We ran GFN1-xTB (tight binding) on a two-dimensional crystal of ordered W0.5Mo0.5Se2 (+2.4% in-plane uniaxial strain perpendicular to the shortest lattice vector) and found that its E_strain is 4.843 meV atom⁻¹ and its uniaxial membrane stress (negative in compression) is 1.966 N/m.
When HfTiW2Mo2 (space group Imm2) ((001) biaxial strain, ε = +2%) is calculated with SevenNet-l3i5 (machine-learned potential), the E_strain is 8.418 meV atom⁻¹ and the average of the two in-plane principal stresses (tension taken as positive) is 3.728 GPa.
We ran PET-OMat-S (machine-learned potential) on Ni2Ge (dinickel germanide) (space group Pnma) ((100) biaxial strain, ε = -2%) and found that its E_strain is 6.659 meV atom⁻¹ and its average of the two in-plane principal stresses (tension taken as positive) is -4.237 GPa.
When Li2BiNbO6 (space group R-3) ((0001) biaxial strain, ε = +1%) is calculated with PBE, the E_strain is 1.196 meV atom⁻¹ and the average of the two in-plane principal stresses (tension taken as positive) is 1.910 GPa.
We ran PET-OMAD-S (machine-learned potential) on ordered W0.5Mo0.5O3 (space group Cmm2) (under uniaxial strain of +3% in the [001] direction) and found that its E_strain is 3.388 meV atom⁻¹ and its uniaxial tensile stress (negative in compression) is 2.432 GPa.
When SnSi3C2Ge2 (space group Pm) (shear strain of +3.6% between the [001] and [010] directions) is calculated with r²SCAN, the E_strain is 4.274 meV atom⁻¹ and the σ_shear is 2.393 GPa.
We ran Stillinger-Weber (force field) on zinc-blende gallium nitride ((110) biaxial strain, ε = +2%) and found that its E_strain is 11.07 meV atom⁻¹ and its average of the two in-plane principal stresses (tension taken as positive) is 7.615 GPa.
We ran PET-OMAD-S (machine-learned potential) on MgZnHf2O6 (space group R3) (under biaxial strain of -2.4% in the (0001) plane, other dimensions fixed) and found that its E_strain is 19.51 meV atom⁻¹ and its average of the two in-plane principal stresses (tension taken as positive) is -12.01 GPa.
When 8H-SiC (space group P63mc) (+3% biaxial strain in the (10-10) plane) is calculated with EDIP (force field), the E_strain is 27.25 meV atom⁻¹ and the average of the two in-plane principal stresses (tension taken as positive) is 13.49 GPa.
When InAl5N6 (space group P3m1) (+3.6% shear strain between [1-100] and [11-20]) is calculated with PBEsol, the E_strain is 4.742 meV atom⁻¹ and the σ_shear is 3.750 GPa.
When ordered Sn0.125Si0.875C (space group P3m1) (shear strain of +4.5% between the [0001] and [1-100] directions) is calculated with GFN1-xTB (tight binding), the E_strain is 7.269 meV atom⁻¹ and the σ_shear is 4.502 GPa.
When a two-dimensional crystal of ordered InSe0.5S0.5 (in-plane εxx = εyy = -2%) is calculated with PBE, the E_strain is 7.328 meV atom⁻¹ and the avg. in-plane σ2D (tension > 0) is -1.520 N/m.
We ran LDA on CdZnO2 (space group P3m1) (-2.25% biaxial strain in the (0001) plane, other dimensions held) and found that its E_strain is 11.44 meV atom⁻¹ and its average of the two in-plane principal stresses (tension taken as positive) is -6.349 GPa.
We ran PET-OMat-S+D3(BJ) (machine-learned potential) on K2Na3Ag3Se4 (space group Cm) ((001) biaxial strain, ε = -1%) and found that its E_strain is 0.880 meV atom⁻¹ and its average of the two in-plane principal stresses (tension taken as positive) is -0.524 GPa.
When In6GaAlN8 (space group Pm) (-1.5% biaxial strain in the (001) plane) is calculated with PBE, the E_strain is 5.640 meV atom⁻¹ and the average of the two in-plane principal stresses (tension taken as positive) is -3.996 GPa.
When alpha-tungsten trioxide (space group P4/nmm) ((001) biaxial strain, ε = +0.8%) is calculated with WC, the E_strain is 2.726 meV atom⁻¹ and the average of the two in-plane principal stresses (tension taken as positive) is 3.733 GPa.
We ran PET-MAD-S 1.6 (machine-learned potential) on ordered Sc0.75In0.25N (space group R-3m) (under uniaxial strain of -4.5% in the [0001] direction) and found that its E_strain is 27.33 meV atom⁻¹ and its uniaxial tensile stress (negative in compression) is -16.71 GPa.
We ran MACE-MPA-0 (machine-learned potential) on NaLi2H3 (space group P-3m1) (+1% uniaxial strain along [11-20]) and found that its E_strain is 0.219 meV atom⁻¹ and its uniaxial tensile stress (negative in compression) is 0.700 GPa.
When GaAlNP (space group P3m1) (+1% biaxial strain in the (0001) plane) is calculated with LDA, the E_strain is 2.278 meV atom⁻¹ and the average of the two in-plane principal stresses (tension taken as positive) is 2.447 GPa.
When LiCaGaAs2 (space group P3m1) (-3.6% biaxial strain in the (0001) plane, other dimensions held) is calculated with PBE+D3, the E_strain is 23.58 meV atom⁻¹ and the average of the two in-plane principal stresses (tension taken as positive) is -5.408 GPa.
When Sr2SnS4 (space group Ama2) (under uniaxial strain of -1% in the [100] direction) is calculated with PET-OMAD-S (machine-learned potential), the E_strain is 0.309 meV atom⁻¹ and the uniaxial tensile stress (negative in compression) is -0.367 GPa.
We ran LDA on Ga3AsSb2 (space group I-4m2) ((001) biaxial strain, ε = +1.5%) (remark: doubtful) and found that its E_strain is 3.331 meV atom⁻¹.
When a sheet of BN (+2% biaxial strain in its plane) is calculated with GFN1-xTB (tight binding), the E_strain is 23.47 meV atom⁻¹ and the avg. in-plane σ2D (tension > 0) is 6.595 N/m.
When Pb2ZrTiO6 (space group P4mm) (+1% uniaxial strain along [100]) is calculated with PBE, the E_strain is 0.505 meV atom⁻¹ and the uniaxial tensile stress (negative in compression) is 0.942 GPa.